Calculations on an O atom (bonded to 2 In, 1 Ga and 1 Zn; 3.90 Å from the defect) at interstitial H (charge -1; as a hydroxyl; nearest metals Zn at 2.5 Å, Zn at 2.5 Å, Ga at 2.6 Å, Ga at 2.6 Å and Ga at 2.9 Å) in amorphous InGaZnO_x (In/Ga/Zn molar ratio 1/2/1) with r2SCAN meta-GGA (remark: such values missed their lab check; a learned potential made the glass; metals trap two of the electrons, and in HSE06 such forms are almost never as stable as charge +1; includes a lasting rearrangement of the glass) yield a ¹⁷O NMR quadrupolar coupling parameter C_Q of 3.25 MHz and an EFG asymmetry parameter η of 0.66. With LAK on r2SCAN geometries, we obtain for an O atom (bonded to 5 Zn at 2.01 to 2.20 Å) in amorphous In-Zn oxide (In:Zn = 1:2) (defect-free, quenched sample 3) (remark: such values missed their lab check; a learned potential made the glass) a ¹⁷O NMR quadrupolar coupling parameter C_Q of 2.44 MHz. Calculations on an O atom (bonded to 3 In and 1 Ga; 2.61 Å from the defect) at an O vacancy holding one H (charge -1; as H on metal; the missing O was bonded to 1 In and 2 Ga; nearest metals Ga at 1.7 Å, Ga at 1.9 Å, In at 1.9 Å, In at 3.2 Å and In at 3.3 Å) in amorphous ternary oxide containing indium and gallium in a mole ratio of 2 to 1 with r2SCAN meta-GGA (remark: such values missed their lab check; a learned potential made the glass; it may ionize in a larger cell; metals trap two of the electrons, and in HSE06 such forms are almost never as stable as charge +1) yield a ¹⁷O NMR quadrupolar coupling parameter C_Q of -3.18 MHz and an EFG asymmetry parameter η of 0.67. Calculations on an O atom (bonded to 2 Ga and 1 Zn; 3.83 Å from the defect) at interstitial H (charge -1; as a hydroxyl; nearest metals Ga at 2.4 Å, Ga at 2.5 Å, Ga at 2.6 Å, Ga at 3.1 Å and Ga at 3.2 Å) in amorphous Ga-Zn oxide (Ga:Zn = 5:1) with r2SCAN meta-GGA (remark: such values missed their lab check; a learned potential made the glass; metals trap two of the electrons; includes a lasting rearrangement of the glass) yield a ¹⁷O NMR quadrupolar coupling parameter C_Q of 5.77 MHz and an EFG asymmetry parameter η of 0.51. Calculations on an O atom (bonded to 1 In, 2 Ga and 1 Zn at 1.89 to 2.20 Å) in amorphous In-Ga-Zn oxide (In:Ga:Zn = 1:4:1) (defect-free, quenched sample 3) with r2SCAN with semicore states (remark: such values missed their lab check; a learned potential made the glass) yield a ¹⁷O NMR quadrupolar coupling parameter C_Q of 2.21 MHz. Calculations on an O atom (bonded to 1 In and 2 Ga; 2.63 Å from the defect) at interstitial H (charge -1; as H on metal; nearest metals In at 1.7 Å, Ga at 2.7 Å, In at 2.8 Å, Ga at 2.8 Å and Ga at 3.4 Å) in amorphous ternary oxide containing indium and gallium in a mole ratio of 1 to 1 with LAK on r2SCAN geometries (remark: such values missed their lab check; a learned potential made the glass; usually not the lowest form at this charge) yield a ¹⁷O NMR quadrupolar coupling parameter C_Q of 4.22 MHz. Calculations on an O atom (bonded to 3 In and 1 Zn; 2.83 Å from the defect) at an O vacancy holding one H (charge +1; as H on metal; the missing O was bonded to 3 In; nearest metals In at 1.9 Å, In at 2.0 Å, In at 2.1 Å, Zn at 3.5 Å and In at 3.5 Å) in amorphous ternary oxide containing indium and zinc in a mole ratio of 5 to 1 with r2SCAN meta-GGA (remark: such values missed their lab check; a learned potential made the glass) yield a ¹⁷O NMR quadrupolar coupling parameter C_Q of 2.64 MHz and an EFG asymmetry parameter η of 0.38. Calculations on an O atom (bonded to 1 In, 1 Ga and 1 Zn; to 2 In, 1 Ga and 1 Zn without the defect; 3.69 Å from the defect) at an O vacancy holding two H (charge 0; as two H on metals; the missing O was bonded to 2 In and 2 Zn; nearest metals Zn at 1.8 Å, In at 2.2 Å, In at 2.4 Å, Zn at 2.6 Å and Ga at 3.3 Å) in amorphous InGaZnO_x (In/Ga/Zn molar ratio 1/1/2) with r2SCAN meta-GGA (remark: such values missed their lab check; a learned potential made the glass) yield a ¹⁷O NMR quadrupolar coupling parameter C_Q of 3.63 MHz and an EFG asymmetry parameter η of 0.17. Calculations on an O atom (bonded to 4 In; 2.83 Å from the defect) at an O vacancy holding two H (charge +2; as one H on metal and a hydroxyl; the missing O was bonded to 4 In; nearest metals In at 2.1 Å, In at 2.1 Å, In at 2.4 Å, In at 2.6 Å and In at 3.5 Å) in am-In$_{2}$O$_{3}$ with r2SCAN meta-GGA (remark: such values missed their lab check; a learned potential made the glass) yield a ¹⁷O NMR quadrupolar coupling parameter C_Q of 1.42 MHz and an EFG asymmetry parameter η of 0.52. With LAK on r2SCAN geometries, we obtain for an O atom (bonded to 2 In and 2 Zn at 1.91 to 2.33 Å) in amorphous InGaZnO_x (In/Ga/Zn molar ratio 2/1/1) (no defects, quench #8) (remark: such values missed their lab check; a learned potential made the glass) a ¹⁷O NMR quadrupolar coupling parameter C_Q of 3.04 MHz. With r2SCAN meta-GGA, we obtain for an O atom (bonded to 2 In and 1 Ga; 3.72 Å from the defect) at interstitial H (charge +1; as a hydroxyl; nearest metals Ga at 2.5 Å, In at 2.5 Å, In at 2.6 Å, In at 2.6 Å and In at 3.1 Å) in amorphous In-Ga oxide (In:Ga = 3:1) (remark: such values missed their lab check; a learned potential made the glass) a ¹⁷O NMR quadrupolar coupling parameter C_Q of 4.29 MHz and an EFG asymmetry parameter η of 0.18. With r2SCAN meta-GGA, we obtain for an O atom (bonded to 1 In and 2 Ga; 3.13 Å from the defect) at interstitial H (charge -1; as a hydroxyl; nearest metals Ga at 2.5 Å, In at 2.7 Å, Ga at 2.7 Å, Ga at 2.9 Å and Ga at 2.9 Å) in amorphous In-Ga oxide (In:Ga = 1:5) (remark: such values missed their lab check; a learned potential made the glass; metals trap two of the electrons, and in HSE06 such forms are almost never as stable as charge +1) a ¹⁷O NMR quadrupolar coupling parameter C_Q of 5.15 MHz and an EFG asymmetry parameter η of 0.29. With r2SCAN meta-GGA, we obtain for an O atom (bonded to 2 Ga and 1 Zn; 3.67 Å from the defect) at interstitial H (charge -1; as a hydroxyl; nearest metals Zn at 2.6 Å, Zn at 2.7 Å, Ga at 2.7 Å, In at 2.8 Å and Ga at 2.9 Å) in amorphous In-Ga-Zn oxide (In:Ga:Zn = 1:3:2) (remark: such values missed their lab check; a learned potential made the glass; metals trap two of the electrons, and in HSE06 such forms are almost never as stable as charge +1) a ¹⁷O NMR quadrupolar coupling parameter C_Q of 6.36 MHz and an EFG asymmetry parameter η of 0.49. With r2SCAN meta-GGA, we obtain for an O atom (bonded to 4 In; 3.51 Å from the defect) at an O vacancy holding two H (charge +2; as one H on metal and a hydroxyl; the missing O was bonded to 2 In and 1 Ga; nearest metals Ga at 1.8 Å, In at 2.3 Å, In at 2.4 Å, Zn at 3.4 Å and Zn at 3.7 Å) in amorphous InGaZnO_x (In/Ga/Zn molar ratio 5/1/6) (remark: such values missed their lab check; a learned potential made the glass) a ¹⁷O NMR quadrupolar coupling parameter C_Q of 2.89 MHz and an EFG asymmetry parameter η of 0.31. With r2SCAN with semicore states, we obtain for an O atom (bonded to 2 In and 2 Ga at 1.90 to 2.41 Å) in amorphous InGaZnO_x (In/Ga/Zn molar ratio 3/2/1) (no defects, quench #3) (remark: such values missed their lab check; a learned potential made the glass) a ¹⁷O NMR quadrupolar coupling parameter C_Q of -4.02 MHz. Calculations on an O atom (bonded to 1 In and 3 Ga; 3.21 Å from the defect) at an O vacancy (charge 0; the missing O was bonded to 1 In, 2 Ga and 1 Zn; nearest metals In at 1.6 Å, Ga at 1.7 Å, Ga at 2.3 Å, Zn at 2.8 Å and Ga at 3.4 Å) in amorphous In-Ga-Zn oxide (In:Ga:Zn = 2:3:1) with HSE06 on r2SCAN geometries (remark: such values missed their lab check; a learned potential made the glass) yield a ¹⁷O NMR quadrupolar coupling parameter C_Q of 2.59 MHz. With HSE06 on r2SCAN geometries, we obtain for an O atom (bonded to 2 In and 1 Ga; 3.34 Å from the defect) at interstitial H (charge -1; as a hydroxyl; nearest metals Ga at 2.5 Å, Ga at 2.6 Å, In at 2.6 Å, Ga at 2.8 Å and In at 2.8 Å) in amorphous ternary oxide containing indium and gallium in a mole ratio of 1 to 2 (remark: such values missed their lab check; a learned potential made the glass; metals trap two of the electrons, and in HSE06 such forms are almost never as stable as charge +1; includes a lasting rearrangement of the glass) a ¹⁷O NMR quadrupolar coupling parameter C_Q of 5.48 MHz. With LAK on r2SCAN geometries, we obtain for an O atom (bonded to 3 Ga and 1 Zn at 1.88 to 2.18 Å) in amorphous Ga-Zn oxide (Ga:Zn = 2:1) (defect-free, quenched sample 5) (remark: such values missed their lab check; a learned potential made the glass) a ¹⁷O NMR quadrupolar coupling parameter C_Q of -2.55 MHz. Calculations on an O atom (bonded to 2 In and 2 Ga; 3.14 Å from the defect) at an O vacancy (charge +2; the missing O was bonded to 1 In, 1 Ga and 1 Zn; nearest metals In at 2.1 Å, Ga at 2.1 Å, Zn at 2.4 Å, In at 3.2 Å and Ga at 3.3 Å) in amorphous InGaZnO_x (In/Ga/Zn molar ratio 3/1/1) with r2SCAN meta-GGA (remark: such values missed their lab check; a learned potential made the glass) yield a ¹⁷O NMR quadrupolar coupling parameter C_Q of -2.03 MHz and an EFG asymmetry parameter η of 0.66. Calculations on an O atom (bonded to 2 In and 2 Zn at 1.90 to 2.18 Å) in amorphous ternary oxide containing indium and zinc in a mole ratio of 1 to 5 (no defects, quench #5) with r2SCAN with semicore states (remark: such values missed their lab check; a learned potential made the glass) yield a ¹⁷O NMR quadrupolar coupling parameter C_Q of -2.54 MHz. Calculations on an O atom (bonded to 3 In and 1 Ga; 3.12 Å from the defect) at an O vacancy holding one H (charge -1; as H on metal; the missing O was bonded to 3 In and 1 Ga; nearest metals Ga at 1.8 Å, In at 2.2 Å, In at 2.4 Å, In at 2.5 Å and Ga at 3.4 Å) in amorphous InGaZnO_x (In/Ga/Zn molar ratio 2/1/2) with HSE06 on r2SCAN geometries (remark: such values missed their lab check; a learned potential made the glass; it may ionize in a larger cell; metals trap two of the electrons, and in HSE06 such forms are almost never as stable as charge +1) yield a ¹⁷O NMR quadrupolar coupling parameter C_Q of -2.13 MHz. With LAK on r2SCAN geometries, we obtain for an O atom (bonded to 2 Ga and 2 Zn; 3.78 Å from the defect) at interstitial H (charge +1; as a hydroxyl; nearest metals Zn at 2.5 Å, Ga at 2.5 Å, Ga at 2.5 Å, Ga at 2.6 Å and Zn at 2.8 Å) in amorphous ternary oxide containing gallium and zinc in a mole ratio of 1 to 1 (remark: such values missed their lab check; a learned potential made the glass; includes a lasting rearrangement of the glass) a ¹⁷O NMR quadrupolar coupling parameter C_Q of 2.23 MHz. Calculations on an O atom (bonded to 4 Zn; 2.92 Å from the defect) at an O vacancy holding two H (charge +2; as one H on metal and a hydroxyl; the missing O was bonded to 4 Zn; nearest metals Zn at 1.9 Å, Zn at 1.9 Å, Zn at 2.3 Å, Zn at 2.9 Å and Zn at 3.1 Å) in amorphous Ga-Zn oxide (Ga:Zn = 1:5) with HSE06 on r2SCAN geometries (remark: such values missed their lab check; a learned potential made the glass) yield a ¹⁷O NMR quadrupolar coupling parameter C_Q of -2.15 MHz. With HSE06 on r2SCAN geometries, we obtain for an O atom (bonded to 4 Zn; 3.01 Å from the defect) at interstitial H (charge -1; as H on metal; nearest metals Zn at 1.6 Å, Zn at 1.9 Å, In at 2.2 Å, Zn at 3.0 Å and Zn at 3.1 Å) in amorphous In-Zn oxide (In:Zn = 1:3) (remark: such values missed their lab check; a learned potential made the glass; usually not the lowest form at this charge) a ¹⁷O NMR quadrupolar coupling parameter C_Q of -1.92 MHz. With r2SCAN meta-GGA, we obtain for an O atom (bonded to 2 Ga and 1 Zn; 3.79 Å from the defect) at interstitial H (charge +1; as a hydroxyl; nearest metals Zn at 2.3 Å, Zn at 2.4 Å, Ga at 2.6 Å, Zn at 2.7 Å and Zn at 3.1 Å) in amorphous ternary oxide containing gallium and zinc in a mole ratio of 1 to 2 (remark: such values missed their lab check; a learned potential made the glass; includes a lasting rearrangement of the glass) a ¹⁷O NMR quadrupolar coupling parameter C_Q of 3.81 MHz and an EFG asymmetry parameter η of 0.32. With HSE06 on r2SCAN geometries, we obtain for an O atom (bonded to 1 In, 1 Ga and 1 Zn; 2.56 Å from the defect) at interstitial H (charge -1; as a hydroxyl; nearest metals Zn at 2.5 Å, Zn at 2.6 Å, In at 2.7 Å, In at 2.8 Å and In at 3.1 Å) in amorphous InGaZnO_x (In/Ga/Zn molar ratio 1/3/6) (remark: such values missed their lab check; a learned potential made the glass; metals trap two of the electrons, and in HSE06 such forms are almost never as stable as charge +1) a ¹⁷O NMR quadrupolar coupling parameter C_Q of 6.34 MHz. Calculations on an O atom (neighbours Zn at 1.90 Å (which has 3 O), In at 2.11 Å (5 O), In at 2.14 Å (6 O), In at 2.46 Å (6 O); 2.28 Å from the defect) at an O vacancy (charge +2; the missing O was bonded to 2 In and 1 Zn; nearest metals In at 2.3 Å, Zn at 2.4 Å, In at 2.6 Å, Zn at 2.9 Å and In at 3.1 Å) in amorphous InGaZnO_x (In/Ga/Zn molar ratio 4/1/1) with r2SCAN meta-GGA (remark: such values missed their lab check; a learned potential made the glass; the sign means little, as η is near 1) yield a ¹⁷O NMR quadrupolar coupling parameter C_Q of 1.74 MHz and an EFG asymmetry parameter η of 0.97. Calculations on an O atom (bonded to 1 In, 1 Ga and 2 Zn; to 1 In, 1 Ga and 1 Zn without the defect; 3.69 Å from the defect) at interstitial H (charge +1; as a hydroxyl; nearest metals Ga at 2.4 Å, Ga at 2.6 Å, In at 2.8 Å, In at 3.1 Å and Zn at 3.3 Å) in a-InGaZnO$_{4}$ (low density, 5.24 g/cc) with LAK on r2SCAN geometries (remark: such values missed their lab check; a learned potential made the glass; includes a lasting rearrangement of the glass) yield a ¹⁷O NMR quadrupolar coupling parameter C_Q of 2.95 MHz. Calculations on an O atom (bonded to 2 In and 1 Ga at 1.82 to 2.13 Å) in amorphous In-Ga-Zn oxide (In:Ga:Zn = 10:1:1) (defect-free, quenched sample 5) with r2SCAN with semicore states (remark: such values missed their lab check; a learned potential made the glass) yield a ¹⁷O NMR quadrupolar coupling parameter C_Q of 5.76 MHz.